Simulation summary

We ran MS1 on NbO (Pm-3m) and found that its average DOS within approximately ±0.4 eV of the Fermi level is 0.371 states/eV per atom.